Calculated properties

[LDA] Hf0.5Zr0.5O2:Sc (Pca2₁, 12.5% cation-site substitution, 3.12% of O sites vacant for charge balance), Hf14Zr14Sc4O62 SQS (one configuration), (111) film strained biaxially by +2%, collective polarization reversal, anions crossing the cation planes, Pbcm-mediated (remark: not checked against measurements; the polar phase is strongly distorted): activation barrier for ferroelectric switching = 147.8 meV per formula unit, energy difference between the reversed and initial states at fixed dopant positions = -0.2 meV per formula unit, ferroelectric polarization P_s along c, half of the total reversal 2P_s = 86.5 μC/cm²
[r²SCAN] amorphous InGaZnO4 (cooled at 270 K/ps), O atom (bonded to 2 In, 1 Ga and 1 Zn; 3.29 Å from the defect) at an O vacancy with one H 2.3 Å away (charge -1; as H on metal; the missing O was bonded to 2 In and 2 Zn; the metals nearest to the vacant site are Zn at 1.6 Å, In at 1.8 Å, Zn at 1.9 Å, In at 2.3 Å and Ga at 3.4 Å) (remark: such values missed their lab check; a learned potential made the glass; it may ionize in a larger cell; metals trap two of the electrons, and in HSE06 such forms are almost never as stable as charge +1): ¹⁷O quadrupolar coupling constant C_Q = -2.11 MHz, η (EFG) = 0.53
[r2SCAN+rVV10] HBr/β-Si3N4(10-10) with 4.5 NH2 and 4.5 NH per nm², associative (non-dissociative) adsorption at 0.76 nm⁻² (remark: at best metastable, as a reacted form is lower in r2SCAN+rVV10): closest-contact distance between adsorbate Br and surface N atoms not bonded to each other = 3.13 Å, largest change in Br–H bond distance upon adsorption = 0.009 Å
[r2SCAN ΔSCF on HSE06 geometries] amorphous ZrO2 on amorphous Al2O3, O atom (bonded to 3 Zr at 2.04 to 2.30 Å; 1.7 Å from the defect's centre; 5.6 Å into the amorphous ZrO2 from the interface) at an O vacancy (charge +2; 5.6 Å into the amorphous ZrO2 from the interface) in a stack (remark: atoms' shifts narrowly missed their lab check; one small model of the interface; includes a wider rearrangement of the stack): ΔE_B(O 1s) relative to the same atom in the defect-free system = -0.17 eV
[r2SCAN+rVV10] Cu/Al(111) (single adatom, 3% biaxial tensile strain): nearest Al neighbor distance at the minimum-energy binding site = 2.30 Å, height h at the preferred adsorption site, above the top atom of the clean surface = 1.40 Å, atoms-in-molecules (AIM) charge at the lowest-energy site = -1.39 e, absolute Hirshfeld spin moment of the adatom at its most stable site = 0.00 μ_B, hcp-hollow energy minus fcc-hollow energy = -0.018 eV
[PBEsol on r2SCAN geometries] gold interstitial in hydrogenated SiCN glass, 39 at.% hydrogen, q = +1, E_F = E_g/2 above the VBM, average of the lowest-energy sites of all cells (remark: not checked against measurements; the glass is a bond-switching model): incorporation energy with respect to bulk Au = 2.07 eV, solution energy relative to an isolated Au atom = -1.67 eV
[PBE0-D3(BJ) on r2SCAN+rVV10 geometries] hydrogenated amorphous SiCN with 21 atomic percent hydrogen (simulated as Si46N32C26H28), reaction Si-N + H2 → Si-H + H-N of one molecule with one Si-N bond, at one Si–N bond (1.94 Å) chosen for its low-lying transition state, where the attacked Si has 2 N and 2 C neighbors and the leaving N has 3 Si, at 103° and 144° to the bond (remark: the glass is a bond-switching model; this glass's gap and easiest reactions may be those of defects): calculated zone-center band gap of the bare supercell before adding the molecule = 3.19 eV, calculated zone-centre energy gap of the cell before the neighbouring molecule reacts = 3.07 eV, calculated transition-state band gap at Γ = 3.16 eV, calculated Γ–Γ gap of the periodic cell in the product configuration = 3.27 eV
[HSE] 1T-HfS2 in P-3m1, Mo on Hf's site: closest molybdenum–sulfur distance, charge state +1 = 2.23 Å, off-centre displacement of the Mo atom at charge +1 = 0.31 Å, closest molybdenum–sulfur distance, charge state 0 = 2.45 Å, off-centre displacement of the Mo atom at charge 0 = 0.01 Å
[ωB97X-D3(BJ)] gas-phase Co(CH2CHCH2)(CO)2 + CH4 → CoH(CH2CHCH2)(CH3)(CO)2 oxidative addition transition state, reaction path with 2S+1 = 1: unsigned imaginary frequency ν_i = 652 cm-1, Hirshfeld partial charge summed over the first reactant's atoms = 0.06 e
[transition-state theory on ωB97M-V//r2SCAN+rVV10] clean m-ZrO2(-111), ligand transfer O* + SiF4 → O-SiF3* + F*, which hands F to a top Zr atom (originally bonded to 6 O), surface unit cell of 1.33 nm² (remark: not checked against measurements; a higher saddle may lie on the way; the saddle covers only a later part of the step): lg(k/s⁻¹) at 150 °C, reactant already adsorbed = 11.7, lg(k/s⁻¹) at 250 °C, reactant already adsorbed = 12.0, lg(k/s⁻¹) at 350 °C, reactant already adsorbed = 12.2
[transition-state theory on PBEsol with r2SCAN+rVV10's prefactor] W monomer at an A step (square microfacet) on Ir(111) (remark: the same calculation in r2SCAN+rVV10 missed its lab check on barriers): rate constant k(25 °C) per path for hops along the step's lower edge = 2.2e-10 s⁻¹, rate constant k(100 °C) per path for hops along the step's lower edge = 6.4e-06 s⁻¹, rate constant k(250 °C) per path for hops along the step's lower edge = 0.78 s⁻¹, rate constant k(400 °C) per path for hops along the step's lower edge = 520 s⁻¹
[r2SCAN+rVV10] a-SiO_x with x = 1.75 (simulation cell: Si40O70), reaction Si-Si + HBr → Si-Br + H-Si of one molecule with one Si-Si bond, at one 2.32 Å bond picked for a low transition state, with the attacked Si bonded to 3 O and 1 Si, and the leaving Si to 3 O and 1 Si at angles of 104°, 114° and 115° to the bond, with the molecule beside it, before it reacts (remark: the glass is a bond-switching model): separation between the attacked Si and the departing Si = 2.31 Å, d(Si–Br) between the attacked atom and the Br from the molecule = 3.67 Å, d(Br_molecule–H_transferred) = 1.43 Å, interatomic distance between the departing Si and the migrating H = 4.86 Å